DFT results

- B4C (No. 8), point defect Al(i): DD-RSH-CAM shortest Al–C bond length, q = +3 1.87 angstrom, shortest Al–B bond length, q = +1 1.93 angstrom, shortest Al–C bond length, q = -1 1.91 angstrom, shortest Al–C bond length, q = -2 1.95 angstrom, shortest Al–C bond length, q = -3 1.94 angstrom
- 4H-SiC (No. 186), point defect Al(Si), Wyckoff 2b site, 4-fold coordinated by C, mean neighbour distance 1.89 Å: r2SCAN meta-GGA shortest Al–C bond length, q = 0 1.91 angstrom, magnitude of the Al displacement from its lattice site for defect charge 0 0.19 angstrom
- C (No. 227), point defect Al(i): HSE06 hybrid DFT shortest Al–C bond length, q = +3 1.72 angstrom, shortest Al–C bond length, q = +2 1.70 angstrom, shortest Al–C bond length, q = +1 1.73 angstrom, shortest Al–C bond length, q = 0 1.82 angstrom, shortest Al–C bond length, q = -1 1.76 angstrom, shortest Al–C bond length, q = -2 1.78 angstrom